Relaxed structures from a DFT study of Co substituting for Ni at the coincidence interface of NiAl(110) with O-terminated α-quartz SiO2(0001)

They can include metastable forms and reference structures, such as a clean host or a free molecule. Learned potentials proposed many of the starting structures, and made any amorphous part.

A slab (Al92CoNi91O96Si40, net moment 3.3 μB), relaxed in r2SCAN with the first 54 atoms held:
320
Lattice="8.5906 0 0 0 20.2483 0 0 0 36.5" pbc="T T F"
Si 1.721 12.199 15.049
O 2.204 10.683 15.067
Si 1.805 7.101 15.336
Si 5.924 9.851 15.316
Si 1.688 17.089 15.341
Si 6.051 14.707 15.378
Si 6.151 19.43 15.353
Si 1.35 2.234 15.541
Si 5.831 4.633 15.468
O 5.475 0.411 16.125
O 1.165 8.38 16.137
O 6.087 8.532 16.229
O 5.422 11.062 16.289
O 6.557 13.489 16.318
O 2.344 15.921 16.283
O 1.01 3.581 16.354
O 2.326 6.003 16.386
O 5.229 15.69 16.383
O 0.728 17.831 16.438
O 6.41 18.176 16.367
O 6.87 3.853 16.504
Al 2.36 9.73 16.47
O 1.416 0.973 16.603
O 4.889 5.296 16.65
O 1.46 12.817 16.575
Al 8.49 4.444 17.481
Al 3.287 5 17.531
Al 5.874 12.322 17.498
Al 5.809 16.915 17.548
Al 3.006 16.685 17.829
Al 0.069 16.781 17.811
Al 0.117 0.612 17.944
Al 2.833 0.674 17.907
Al 5.644 0.659 17.853
Al 0.334 8.46 17.875
Al 0.188 12.48 17.932
Al 2.891 12.56 17.924
Ni 1.487 14.754 17.912
Al 5.774 8.43 17.958
Ni 4.417 14.513 18.017
Ni 7.367 14.653 18.017
Al 5.869 4.613 18.116
Ni 4.17 10.477 18.078
Ni 1.561 18.764 18.133
Ni 7.201 18.951 18.122
Ni 7.101 2.482 18.219
Ni 1.925 3.15 18.195
Ni 1.363 6.28 18.234
Ni 4.206 18.799 18.171
Ni 4.3 2.659 18.31
Ni 7.466 6.517 18.319
Ni 7.521 10.481 18.267
Ni 2.962 8.428 18.371
Ni 1.549 10.507 18.466
O 3.62 18.617 6.502
O 4.513 12.819 6.594
O 8.095 16.004 6.606
O 0.29 10.149 6.721
O 0.008 0.393 6.843
O 4.613 2.854 6.846
O 8.557 5.292 6.85
O 4.348 7.27 6.87
O 5.25 11.877 7.677
O 0.922 4.362 7.766
O 5.014 16.924 7.787
O 0.911 19.724 7.816
O 5.272 1.83 7.907
O 0.965 9.304 7.918
Si 3.849 18.122 8.015
O 5.217 6.63 8.069
Si 4.049 12.87 8.143
Si 7.527 16.323 8.05
Si 8.335 10.337 8.232
O 6.293 17.475 8.17
Si 8.287 0.368 8.429
Si 4.066 2.82 8.366
Si 8.296 5.2 8.44
Si 3.971 7.627 8.402
O 2.628 12.287 8.579
O 6.916 9.771 8.677
O 6.961 14.954 8.743
O 2.58 17.402 8.698
O 2.621 2.279 8.757
O 7.056 4.423 9.072
O 2.668 7.04 9.105
O 4.365 9.04 9.066
O 0.115 11.643 9.105
O 4.423 14.099 9.107
O 8.553 17.044 9.09
O 4.403 19.228 9.07
O 7.016 19.919 9.058
O 0.129 1.6 9.385
O 4.447 3.979 9.425
O 0.092 6.423 9.422
Si 5.734 9.573 9.749
Si 1.528 12.128 9.747
Si 5.807 14.618 9.796
Si 1.383 17.335 9.763
Si 5.695 19.638 9.929
Si 1.565 2.074 9.953
Si 5.845 4.386 10.13
Si 1.427 6.998 10.13
O 5.403 10.953 10.513
O 1.347 13.518 10.525
O 1.288 18.725 10.611
O 5.352 0.792 10.682
O 1.101 8.476 10.689
O 5.47 15.913 10.691
O 1.327 3.46 10.762
O 5.668 5.838 10.816
O 6.234 8.461 10.813
O 2.006 10.986 10.79
O 6.307 13.432 10.78
O 1.713 16.149 10.815
O 2.147 0.959 10.963
O 5.999 18.515 11.058
O 6.157 3.274 11.268
O 1.823 5.998 11.356
Si 1.655 9.666 11.636
Si 5.829 12.111 11.556
Si 1.589 14.736 11.551
Si 6.063 7.13 11.69
Si 5.787 17.074 11.747
Si 1.777 19.813 11.689
Si 5.725 1.824 11.849
Si 1.515 4.524 11.953
O 3.014 9.156 12.33
O 2.978 14.537 12.372
O 7.461 6.893 12.469
O 7.064 11.631 12.46
O 4.531 12.421 12.476
O 0.285 14.746 12.534
O 3.07 19.316 12.513
O 7.15 16.767 12.577
O 4.381 2.006 12.743
O 0.517 10.003 12.728
O 4.487 17.105 12.73
O 0.58 20.116 12.73
O 6.929 1.28 12.767
O 0.125 4.592 12.815
O 4.872 7.339 12.763
O 2.749 4.112 12.926
Si 3.886 13.626 13.338
Si 3.948 8.472 13.431
Si 8.174 15.881 13.443
Si 8.122 11.023 13.493
Si 3.876 18.369 13.533
Si 8.121 0.66 13.641
Si 8.047 5.869 13.561
Si 3.683 3.058 13.72
O 0.822 16.733 14.042
O 4.851 9.607 14.132
O 5.102 14.36 14.113
O 5.176 19.107 14.118
O 0.359 12.251 14.18
O 0.23 1.899 14.435
O 0.664 6.548 14.374
O 4.874 3.826 14.5
O 2.901 13.115 14.5
O 6.825 5.527 14.576
O 3.068 7.731 14.569
O 7.354 10.218 14.66
O 7.588 19.859 14.744
O 2.796 2.309 14.84
O 7.402 15.331 14.755
O 2.925 17.975 14.787
Ni 7.177 16.688 19.718
Ni 4.48 12.614 19.769
Ni 7.212 12.615 19.825
Ni 1.524 16.65 19.848
Ni 4.454 16.679 19.779
Ni 7.221 0.532 19.928
Al 0.12 14.62 19.903
Al 2.965 14.636 19.872
Al 5.851 14.645 19.9
Ni 1.516 0.437 19.988
Ni 4.36 0.492 19.994
Al 0.158 2.54 19.962
Ni 7.339 4.529 20.024
Ni 4.299 4.555 20.017
Al 5.812 6.528 20.039
Al 2.989 6.612 20.007
Ni 7.272 8.547 19.998
Al 5.837 10.588 19.981
Ni 1.552 12.592 20.019
Al 0.061 18.698 19.988
Al 5.802 18.742 19.993
Al 5.795 2.544 20.13
Ni 1.557 4.577 20.138
Ni 4.519 8.58 20.127
Al 2.919 18.689 20.058
Al 2.914 2.479 20.177
Al 0.156 6.57 20.217
Ni 1.478 8.593 20.245
Al 0.076 10.595 20.238
Al 3.061 10.557 20.168
Ni 1.545 14.634 21.886
Ni 7.241 14.643 21.92
Ni 4.418 14.656 21.894
Al 0.066 16.655 21.898
Al 2.978 16.654 21.904
Al 5.836 16.673 21.911
Al 0.077 0.474 22.005
Al 2.946 0.459 22.049
Al 5.824 0.476 22.023
Ni 7.282 2.5 22.029
Al 0.078 12.637 22.012
Al 3.019 12.632 21.993
Al 5.822 12.634 21.954
Ni 1.486 18.679 22.016
Ni 4.405 18.679 21.999
Ni 7.245 18.697 22.015
Ni 1.484 2.496 22.086
Ni 4.389 2.498 22.093
Al 0.105 4.527 22.114
Al 2.965 4.53 22.123
Al 5.827 4.521 22.069
Ni 4.408 6.539 22.051
Ni 7.231 6.522 22.095
Ni 1.589 6.558 22.137
Al 2.998 8.569 22.131
Al 5.864 8.56 22.105
Ni 1.57 10.608 22.135
Ni 4.457 10.596 22.108
Ni 7.202 10.619 22.11
Al 0.076 8.57 22.156
Al 0.103 14.64 23.947
Al 2.97 14.646 23.943
Ni 1.534 16.662 23.904
Ni 1.511 0.492 24.049
Ni 1.562 12.609 24.022
Ni 7.217 12.626 24.042
Al 5.82 14.656 23.96
Ni 4.405 16.684 23.975
Ni 7.235 16.67 24
Al 0.093 18.698 24.023
Al 2.948 18.699 24.007
Al 5.822 18.694 24.032
Ni 4.404 0.476 24.052
Ni 7.25 0.481 24.058
Al 0.087 2.514 24.102
Al 2.953 2.502 24.093
Al 5.84 2.493 24.098
Ni 1.53 4.543 24.149
Ni 4.419 4.503 24.134
Ni 7.25 4.532 24.148
Al 0.101 6.549 24.127
Al 2.997 6.545 24.144
Al 5.819 6.539 24.137
Ni 4.418 8.566 24.129
Al 0.094 10.601 24.096
Al 2.987 10.598 24.104
Al 5.836 10.604 24.126
Ni 4.419 12.62 24.088
Ni 1.537 8.577 24.16
Ni 7.261 8.566 24.154
Ni 7.285 14.67 25.949
Al 0.177 16.659 25.926
Al 0.094 12.628 25.991
Ni 1.546 14.619 25.969
Ni 4.352 14.683 25.95
Al 2.912 16.674 25.96
Ni 4.334 18.692 26.008
Ni 7.295 18.658 26.028
Al 5.83 0.41 26.099
Al 0.105 0.481 26.058
Al 2.952 0.477 26.05
Ni 1.538 2.501 26.102
Ni 4.397 2.475 26.112
Ni 7.254 2.492 26.116
Al 2.975 4.517 26.142
Ni 1.566 6.563 26.124
Ni 7.239 6.555 26.135
Al 2.988 8.587 26.135
Al 5.817 8.584 26.14
Ni 1.528 10.598 26.1
Ni 4.407 10.611 26.089
Ni 7.263 10.612 26.105
Al 2.997 12.619 26.108
Al 5.785 16.662 26.091
Ni 1.533 18.716 26.057
Al 0.111 4.543 26.174
Al 5.822 4.523 26.183
Ni 4.394 6.558 26.199
Al 0.103 8.549 26.183
Al 5.779 12.706 26.203
Ni 1.482 12.642 27.923
Ni 7.35 12.617 27.94
Ni 4.181 16.593 27.947
Ni 7.46 16.664 27.854
Ni 1.558 0.465 27.985
Ni 4.361 0.478 28.021
Ni 7.286 0.485 28.014
Ni 5.868 14.758 27.953
Ni 1.493 16.683 28.031
Ni 5.787 18.534 27.964
Ni 1.577 4.477 28.065
Ni 0.111 6.474 28.106
Ni 1.575 8.641 28.087
Ni 4.385 8.666 28.071
Ni 7.24 8.658 28.087
Al 0.076 14.597 28.059
Al 2.987 14.574 28.075
Al 0.072 18.769 28.102
Al 0.117 2.474 28.223
Al 2.969 2.486 28.235
Al 5.827 2.47 28.166
Co 7.279 4.51 28.151
Ni 4.352 4.575 28.158
Al 5.898 6.65 28.234
Al 0.114 10.658 28.216
Al 2.957 10.682 28.162
Al 5.844 10.653 28.154
Al 3.025 18.688 28.163
Al 2.868 6.584 28.27
Al 5.863 16.721 29.569
Al 5.845 19.98 29.703
Al 0.101 8.004 29.787
Al 5.829 4.54 29.986
Al 8.589 16.682 29.951

A slab (Al92CoNi91O96Si40, net moment 3.5 μB), relaxed in r2SCAN with the first 54 atoms held:
320
Lattice="8.5906 0 0 0 20.2483 0 0 0 36.5" pbc="T T F"
Si 1.721 12.199 15.049
O 2.204 10.683 15.067
Si 1.805 7.101 15.336
Si 5.924 9.851 15.316
Si 1.688 17.089 15.341
Si 6.051 14.707 15.378
Si 6.151 19.43 15.353
Si 1.35 2.234 15.541
Si 5.831 4.633 15.468
O 5.475 0.411 16.125
O 1.165 8.38 16.137
O 6.087 8.532 16.229
O 5.422 11.062 16.289
O 6.557 13.489 16.318
O 2.344 15.921 16.283
O 1.01 3.581 16.354
O 2.326 6.003 16.386
O 5.229 15.69 16.383
O 0.728 17.831 16.438
O 6.41 18.176 16.367
O 6.87 3.853 16.504
Al 2.36 9.73 16.47
O 1.416 0.973 16.603
O 4.889 5.296 16.65
O 1.46 12.817 16.575
Al 8.49 4.444 17.481
Al 3.287 5 17.531
Al 5.874 12.322 17.498
Al 5.809 16.915 17.548
Al 3.006 16.685 17.829
Al 0.069 16.781 17.811
Al 0.117 0.612 17.944
Al 2.833 0.674 17.907
Al 5.644 0.659 17.853
Al 0.334 8.46 17.875
Al 0.188 12.48 17.932
Al 2.891 12.56 17.924
Ni 1.487 14.754 17.912
Al 5.774 8.43 17.958
Ni 4.417 14.513 18.017
Ni 7.367 14.653 18.017
Al 5.869 4.613 18.116
Ni 4.17 10.477 18.078
Ni 1.561 18.764 18.133
Ni 7.201 18.951 18.122
Ni 7.101 2.482 18.219
Ni 1.925 3.15 18.195
Ni 1.363 6.28 18.234
Ni 4.206 18.799 18.171
Ni 4.3 2.659 18.31
Ni 7.466 6.517 18.319
Ni 7.521 10.481 18.267
Ni 2.962 8.428 18.371
Ni 1.549 10.507 18.466
O 3.62 18.617 6.503
O 4.514 12.818 6.594
O 8.093 16.005 6.605
O 0.291 10.148 6.721
O 0.01 0.393 6.843
O 4.612 2.855 6.845
O 8.557 5.292 6.85
O 4.348 7.27 6.87
O 5.251 11.877 7.677
O 0.922 4.362 7.765
O 5.013 16.924 7.788
O 0.912 19.724 7.817
O 5.271 1.83 7.906
O 0.965 9.303 7.919
Si 7.526 16.323 8.05
Si 3.849 18.122 8.017
O 5.217 6.63 8.069
Si 4.049 12.87 8.143
Si 8.335 10.337 8.232
O 6.292 17.475 8.171
Si 8.287 0.368 8.429
Si 4.066 2.82 8.366
Si 8.296 5.2 8.44
Si 3.971 7.627 8.402
O 2.628 12.287 8.579
O 6.916 9.771 8.677
O 6.961 14.954 8.742
O 2.58 17.402 8.699
O 2.62 2.28 8.757
O 7.056 4.423 9.072
O 2.669 7.04 9.105
O 4.365 9.041 9.066
O 0.115 11.643 9.105
O 4.423 14.1 9.107
O 8.553 17.044 9.09
O 4.403 19.228 9.071
O 7.015 19.919 9.056
O 0.128 1.6 9.385
O 4.447 3.979 9.425
O 0.092 6.423 9.422
Si 5.734 9.573 9.749
Si 1.529 12.128 9.747
Si 5.807 14.618 9.795
Si 1.382 17.335 9.763
Si 5.695 19.638 9.929
Si 1.565 2.074 9.953
Si 5.845 4.386 10.13
Si 1.427 6.998 10.13
O 5.404 10.953 10.512
O 1.347 13.517 10.525
O 1.286 18.724 10.611
O 5.353 0.792 10.682
O 1.101 8.476 10.689
O 5.47 15.914 10.69
O 1.327 3.46 10.763
O 5.669 5.838 10.815
O 6.234 8.461 10.814
O 2.007 10.986 10.79
O 6.306 13.433 10.78
O 1.712 16.149 10.815
O 2.148 0.958 10.962
O 6 18.516 11.058
O 6.157 3.275 11.268
O 1.823 5.998 11.356
Si 1.654 9.666 11.636
Si 5.829 12.111 11.556
Si 1.588 14.736 11.551
Si 6.063 7.13 11.69
Si 5.788 17.074 11.746
Si 1.777 19.813 11.689
Si 5.725 1.824 11.849
Si 1.515 4.523 11.954
O 3.014 9.156 12.33
O 2.978 14.537 12.372
O 7.461 6.893 12.469
O 7.064 11.631 12.46
O 4.531 12.421 12.476
O 0.285 14.746 12.535
O 3.07 19.315 12.512
O 7.151 16.767 12.577
O 4.381 2.006 12.743
O 0.517 10.004 12.728
O 4.488 17.105 12.73
O 0.581 20.117 12.73
O 6.929 1.28 12.767
O 0.125 4.592 12.815
O 4.872 7.339 12.763
O 2.749 4.113 12.926
Si 3.886 13.626 13.338
Si 3.948 8.472 13.431
Si 8.174 15.881 13.443
Si 8.121 11.024 13.493
Si 3.876 18.368 13.533
Si 8.121 0.66 13.641
Si 8.047 5.869 13.562
Si 3.683 3.058 13.72
O 0.822 16.733 14.042
O 4.851 9.607 14.132
O 5.102 14.36 14.113
O 5.176 19.108 14.118
O 0.359 12.251 14.18
O 0.23 1.9 14.435
O 0.664 6.548 14.374
O 4.873 3.826 14.5
O 2.901 13.115 14.5
O 6.825 5.527 14.576
O 3.068 7.731 14.569
O 7.354 10.218 14.66
O 7.587 19.859 14.744
O 2.796 2.309 14.84
O 7.402 15.331 14.755
O 2.925 17.975 14.787
Ni 7.176 16.691 19.718
Ni 4.481 12.614 19.768
Ni 7.214 12.614 19.828
Ni 1.525 16.649 19.845
Ni 4.453 16.679 19.777
Ni 7.221 0.532 19.928
Al 0.12 14.62 19.902
Al 2.965 14.635 19.872
Al 5.851 14.644 19.9
Ni 1.516 0.438 19.987
Ni 4.359 0.493 19.993
Al 0.157 2.54 19.964
Ni 7.337 4.53 20.026
Ni 4.301 4.555 20.02
Al 5.812 6.528 20.04
Al 2.989 6.611 20.008
Ni 7.274 8.546 19.994
Al 5.838 10.588 19.982
Ni 1.552 12.591 20.02
Al 0.063 18.699 19.984
Al 5.8 18.743 19.99
Al 5.796 2.545 20.132
Ni 1.557 4.577 20.141
Ni 4.519 8.579 20.127
Al 2.918 18.689 20.056
Al 2.913 2.48 20.179
Al 0.157 6.569 20.218
Ni 1.478 8.592 20.245
Al 0.076 10.594 20.239
Al 3.061 10.557 20.168
Ni 1.545 14.631 21.887
Ni 7.243 14.645 21.919
Ni 4.416 14.658 21.895
Al 0.071 16.653 21.893
Al 2.972 16.653 21.902
Al 5.833 16.673 21.905
Al 0.079 0.474 22.004
Al 2.943 0.46 22.049
Al 5.822 0.474 22.021
Ni 7.282 2.494 22.036
Al 0.079 12.638 22.016
Al 3.02 12.632 21.995
Al 5.821 12.636 21.955
Ni 1.487 18.679 22.01
Ni 4.4 18.679 21.994
Ni 7.247 18.694 22.004
Ni 1.484 2.497 22.091
Ni 4.388 2.498 22.096
Al 0.103 4.526 22.118
Al 2.965 4.531 22.126
Al 5.83 4.52 22.075
Ni 4.409 6.54 22.053
Ni 7.231 6.524 22.095
Ni 1.588 6.558 22.139
Al 2.999 8.569 22.13
Al 5.866 8.562 22.103
Ni 1.572 10.608 22.135
Ni 4.457 10.597 22.109
Ni 7.204 10.626 22.115
Al 0.077 8.572 22.155
Al 0.105 14.639 23.949
Al 2.97 14.644 23.947
Ni 1.53 16.658 23.915
Ni 1.565 12.61 24.028
Al 5.82 14.656 23.954
Ni 4.393 16.683 23.962
Ni 7.247 16.666 23.979
Al 0.1 18.693 24.013
Al 2.939 18.697 24.002
Al 5.819 18.692 24.017
Ni 1.508 0.493 24.055
Ni 4.399 0.472 24.051
Ni 7.251 0.464 24.054
Al 0.084 2.513 24.107
Al 2.952 2.502 24.098
Al 5.84 2.488 24.1
Ni 4.417 4.501 24.138
Al 0.101 6.55 24.128
Al 2.998 6.543 24.146
Al 5.821 6.54 24.139
Ni 4.421 8.566 24.126
Ni 7.262 8.572 24.148
Al 0.098 10.602 24.098
Al 2.99 10.598 24.105
Al 5.837 10.605 24.128
Ni 4.421 12.621 24.092
Ni 7.218 12.63 24.052
Ni 1.527 4.543 24.155
Ni 7.252 4.53 24.164
Ni 1.539 8.577 24.16
Ni 7.285 14.665 25.944
Al 0.162 16.657 25.949
Al 0.098 12.627 25.997
Ni 1.546 14.623 25.975
Ni 4.362 14.685 25.953
Al 2.914 16.675 25.972
Al 5.782 16.673 26.028
Ni 4.322 18.695 25.988
Ni 7.309 18.663 25.995
Al 5.829 0.409 26.096
Al 0.1 0.484 26.065
Al 2.949 0.481 26.058
Ni 1.53 2.505 26.108
Ni 4.401 2.478 26.115
Ni 7.251 2.495 26.122
Ni 1.567 6.562 26.127
Ni 7.245 6.556 26.135
Al 2.992 8.586 26.135
Al 5.821 8.584 26.139
Ni 1.533 10.597 26.101
Ni 4.41 10.611 26.09
Ni 7.266 10.611 26.106
Al 3.002 12.623 26.113
Ni 1.528 18.716 26.063
Al 0.106 4.547 26.19
Al 2.974 4.516 26.15
Al 5.819 4.525 26.186
Ni 4.399 6.555 26.202
Al 0.105 8.551 26.182
Al 5.782 12.705 26.21
Ni 1.489 12.648 27.925
Ni 7.356 12.616 27.947
Ni 4.25 16.601 27.939
Co 7.347 16.638 27.867
Ni 5.806 18.574 27.909
Ni 1.552 0.453 27.992
Ni 4.367 0.478 28.023
Ni 7.272 0.502 28.028
Ni 5.888 14.746 27.966
Ni 1.496 16.687 28.033
Ni 1.571 4.477 28.072
Ni 0.121 6.471 28.105
Ni 1.575 8.638 28.087
Ni 4.388 8.666 28.072
Ni 7.245 8.656 28.088
Al 0.082 14.601 28.067
Al 2.997 14.598 28.07
Al 0.038 18.757 28.095
Al 0.116 2.471 28.225
Al 2.967 2.481 28.236
Al 5.815 2.462 28.17
Ni 7.252 4.488 28.159
Ni 4.362 4.576 28.17
Al 5.906 6.652 28.224
Al 0.122 10.66 28.217
Al 2.959 10.679 28.163
Al 5.848 10.652 28.154
Al 3.038 18.68 28.155
Al 2.876 6.585 28.271
Al 5.84 16.907 29.661
Al 5.841 19.922 29.728
Al 0.104 7.997 29.789
Al 8.556 16.69 29.923
Al 5.825 4.552 30

A slab (Al92CoNi91O96Si40, net moment 2.6 μB), relaxed in r2SCAN with the first 54 atoms held:
320
Lattice="8.5906 0 0 0 20.2483 0 0 0 36.5" pbc="T T F"
Si 1.721 12.199 15.049
O 2.204 10.683 15.067
Si 1.805 7.101 15.336
Si 5.924 9.851 15.316
Si 1.688 17.089 15.341
Si 6.051 14.707 15.378
Si 6.151 19.43 15.353
Si 1.35 2.234 15.541
Si 5.831 4.633 15.468
O 5.475 0.411 16.125
O 1.165 8.38 16.137
O 6.087 8.532 16.229
O 5.422 11.062 16.289
O 6.557 13.489 16.318
O 2.344 15.921 16.283
O 1.01 3.581 16.354
O 2.326 6.003 16.386
O 5.229 15.69 16.383
O 0.728 17.831 16.438
O 6.41 18.176 16.367
O 6.87 3.853 16.504
Al 2.36 9.73 16.47
O 1.416 0.973 16.603
O 4.889 5.296 16.65
O 1.46 12.817 16.575
Al 8.49 4.444 17.481
Al 3.287 5 17.531
Al 5.874 12.322 17.498
Al 5.809 16.915 17.548
Al 3.006 16.685 17.829
Al 0.069 16.781 17.811
Al 0.117 0.612 17.944
Al 2.833 0.674 17.907
Al 5.644 0.659 17.853
Al 0.334 8.46 17.875
Al 0.188 12.48 17.932
Al 2.891 12.56 17.924
Ni 1.487 14.754 17.912
Al 5.774 8.43 17.958
Ni 4.417 14.513 18.017
Ni 7.367 14.653 18.017
Al 5.869 4.613 18.116
Ni 4.17 10.477 18.078
Ni 1.561 18.764 18.133
Ni 7.201 18.951 18.122
Ni 7.101 2.482 18.219
Ni 1.925 3.15 18.195
Ni 1.363 6.28 18.234
Ni 4.206 18.799 18.171
Ni 4.3 2.659 18.31
Ni 7.466 6.517 18.319
Ni 7.521 10.481 18.267
Ni 2.962 8.428 18.371
Ni 1.549 10.507 18.466
O 3.619 18.618 6.504
O 4.515 12.816 6.595
O 8.092 16.007 6.605
O 0.29 10.149 6.721
O 0.008 0.396 6.842
O 4.613 2.853 6.846
O 8.556 5.292 6.85
O 4.348 7.269 6.87
O 5.252 11.875 7.679
O 0.922 4.362 7.765
O 5.013 16.924 7.788
O 0.91 19.725 7.814
O 5.272 1.829 7.908
O 0.965 9.304 7.918
Si 7.526 16.324 8.05
Si 3.848 18.122 8.017
O 5.217 6.63 8.069
Si 4.05 12.869 8.143
Si 8.335 10.337 8.232
O 6.291 17.476 8.171
Si 8.286 0.37 8.428
Si 4.066 2.819 8.366
Si 8.296 5.201 8.44
Si 3.971 7.627 8.402
O 2.629 12.287 8.579
O 6.916 9.771 8.678
O 6.962 14.955 8.742
O 2.579 17.402 8.698
O 2.62 2.279 8.757
O 7.056 4.423 9.072
O 2.669 7.04 9.105
O 4.365 9.041 9.066
O 0.115 11.643 9.106
O 4.423 14.099 9.107
O 8.552 17.045 9.09
O 4.402 19.227 9.072
O 7.014 19.92 9.056
O 0.128 1.6 9.385
O 4.447 3.979 9.425
O 0.092 6.423 9.422
Si 5.734 9.573 9.749
Si 1.529 12.128 9.748
Si 5.808 14.618 9.795
Si 1.382 17.335 9.763
Si 5.695 19.638 9.929
Si 1.564 2.074 9.953
Si 5.845 4.386 10.13
Si 1.427 6.998 10.13
O 5.404 10.953 10.513
O 1.347 13.518 10.525
O 1.287 18.725 10.611
O 5.352 0.792 10.682
O 1.101 8.477 10.688
O 5.471 15.913 10.691
O 1.327 3.461 10.762
O 5.668 5.838 10.816
O 6.234 8.46 10.813
O 2.007 10.986 10.79
O 6.308 13.432 10.779
O 1.712 16.149 10.815
O 2.146 0.959 10.963
O 6.001 18.515 11.057
O 6.157 3.274 11.268
O 1.823 5.999 11.356
Si 1.654 9.666 11.636
Si 5.829 12.111 11.555
Si 1.588 14.736 11.551
Si 6.063 7.129 11.69
Si 5.788 17.074 11.746
Si 1.777 19.814 11.689
Si 5.725 1.824 11.849
Si 1.515 4.524 11.953
O 3.014 9.156 12.33
O 2.977 14.538 12.372
O 7.461 6.892 12.469
O 7.064 11.632 12.461
O 4.531 12.423 12.475
O 0.285 14.746 12.535
O 3.07 19.316 12.512
O 7.151 16.768 12.577
O 4.381 2.006 12.743
O 0.517 10.004 12.728
O 4.487 17.106 12.729
O 0.581 20.116 12.73
O 6.929 1.28 12.767
O 0.125 4.592 12.815
O 4.872 7.339 12.763
O 2.749 4.112 12.925
Si 3.886 13.626 13.338
Si 3.948 8.472 13.431
Si 8.174 15.881 13.444
Si 8.121 11.024 13.493
Si 3.876 18.369 13.533
Si 8.121 0.66 13.641
Si 8.047 5.869 13.561
Si 3.683 3.058 13.719
O 0.822 16.733 14.042
O 4.851 9.607 14.132
O 5.101 14.361 14.114
O 5.176 19.108 14.118
O 0.358 12.251 14.18
O 0.23 1.9 14.435
O 0.664 6.548 14.374
O 4.873 3.827 14.5
O 2.901 13.115 14.499
O 6.825 5.527 14.576
O 3.068 7.731 14.57
O 7.354 10.218 14.66
O 7.587 19.859 14.744
O 2.796 2.309 14.84
O 7.402 15.331 14.755
O 2.925 17.975 14.787
Ni 7.176 16.692 19.718
Ni 4.481 12.615 19.768
Ni 7.213 12.615 19.828
Ni 1.525 16.65 19.847
Ni 4.454 16.68 19.779
Ni 7.221 0.531 19.925
Al 0.118 14.621 19.904
Al 2.966 14.636 19.872
Al 5.852 14.646 19.901
Ni 1.517 0.437 19.987
Ni 4.359 0.493 19.993
Al 0.157 2.54 19.963
Ni 7.337 4.529 20.027
Ni 4.3 4.555 20.02
Al 5.812 6.528 20.04
Al 2.989 6.611 20.007
Ni 7.272 8.547 19.996
Al 5.836 10.588 19.98
Ni 1.552 12.593 20.02
Al 0.062 18.699 19.986
Al 5.8 18.743 19.991
Al 5.795 2.545 20.131
Ni 1.556 4.577 20.14
Ni 4.518 8.579 20.126
Al 2.919 18.689 20.058
Al 2.914 2.48 20.178
Al 0.156 6.57 20.217
Ni 1.479 8.594 20.244
Al 0.077 10.596 20.237
Al 3.061 10.558 20.168
Ni 1.545 14.635 21.887
Ni 7.241 14.642 21.924
Ni 4.418 14.657 21.896
Al 0.066 16.654 21.898
Al 2.977 16.655 21.904
Al 5.835 16.673 21.911
Al 0.077 0.475 22.002
Al 2.945 0.461 22.049
Al 5.823 0.477 22.02
Ni 7.282 2.501 22.033
Al 0.078 12.638 22.015
Al 3.02 12.634 21.993
Al 5.821 12.635 21.956
Ni 1.486 18.68 22.015
Ni 4.404 18.68 21.999
Ni 7.245 18.696 22.011
Ni 1.483 2.498 22.088
Ni 4.388 2.501 22.095
Al 0.103 4.529 22.118
Al 2.963 4.532 22.125
Al 5.829 4.522 22.075
Ni 4.407 6.539 22.052
Ni 7.232 6.526 22.095
Ni 1.587 6.559 22.137
Al 2.999 8.57 22.13
Al 5.864 8.562 22.101
Ni 1.572 10.61 22.132
Ni 4.457 10.597 22.108
Ni 7.202 10.621 22.106
Al 0.077 8.572 22.153
Al 0.103 14.64 23.948
Al 2.97 14.647 23.945
Ni 1.534 16.662 23.905
Ni 1.508 0.494 24.048
Ni 7.248 0.474 24.048
Ni 1.565 12.61 24.023
Al 5.82 14.656 23.962
Ni 4.405 16.685 23.975
Ni 7.234 16.669 23.997
Al 0.093 18.697 24.021
Al 2.946 18.7 24.007
Al 5.821 18.694 24.03
Ni 4.405 0.476 24.051
Al 0.084 2.516 24.103
Al 2.951 2.503 24.096
Al 5.84 2.494 24.1
Ni 4.413 4.506 24.135
Al 2.991 6.545 24.145
Al 5.819 6.541 24.137
Al 0.101 6.552 24.129
Ni 4.424 8.567 24.127
Ni 7.259 8.573 24.142
Al 0.097 10.604 24.093
Al 2.989 10.599 24.102
Al 5.836 10.605 24.125
Ni 4.42 12.622 24.09
Ni 7.217 12.622 24.051
Ni 1.526 4.543 24.155
Ni 7.253 4.54 24.167
Ni 1.537 8.578 24.157
Al 0.176 16.66 25.926
Al 2.95 0.481 26.049
Al 0.096 12.629 25.992
Ni 1.545 14.62 25.971
Ni 4.353 14.683 25.953
Ni 7.285 14.673 25.951
Al 2.912 16.675 25.96
Ni 4.332 18.694 26.006
Ni 7.294 18.661 26.025
Al 5.83 0.412 26.1
Al 0.101 0.482 26.055
Ni 1.529 2.505 26.105
Ni 4.399 2.481 26.116
Ni 7.254 2.495 26.116
Al 2.971 4.516 26.149
Ni 1.561 6.56 26.139
Ni 7.239 6.561 26.134
Al 2.995 8.585 26.122
Al 5.823 8.585 26.146
Ni 1.535 10.6 26.1
Ni 4.407 10.614 26.089
Ni 7.267 10.614 26.101
Al 2.998 12.623 26.108
Al 5.785 16.664 26.09
Ni 1.532 18.717 26.056
Al 5.819 4.525 26.182
Al 0.103 4.553 26.191
Ni 4.39 6.551 26.191
Al 0.108 8.557 26.17
Al 5.779 12.705 26.209
Ni 1.481 12.637 27.923
Ni 7.356 12.613 27.941
Ni 4.183 16.59 27.947
Ni 7.458 16.663 27.853
Ni 1.556 0.464 27.983
Ni 4.352 0.475 28.021
Ni 7.291 0.496 28.017
Ni 5.871 14.758 27.954
Ni 1.491 16.683 28.031
Ni 5.787 18.537 27.962
Ni 1.566 4.484 28.069
Ni 0.105 6.498 28.125
Ni 1.601 8.644 28.074
Co 7.273 8.611 28.087
Ni 4.367 8.66 28.071
Al 0.075 14.595 28.06
Al 2.983 14.574 28.077
Al 0.068 18.77 28.1
Al 0.116 2.478 28.221
Al 2.965 2.487 28.235
Al 5.82 2.459 28.16
Ni 7.252 4.493 28.158
Ni 4.364 4.569 28.166
Al 5.877 6.641 28.218
Al 0.112 10.644 28.223
Al 5.862 10.62 28.154
Al 2.964 10.687 28.163
Al 3.024 18.685 28.162
Al 2.874 6.582 28.276
Al 5.863 16.728 29.571
Al 5.847 19.987 29.698
Al 0.172 8.057 29.815
Al 5.822 4.54 30.002
Al 8.587 16.681 29.95
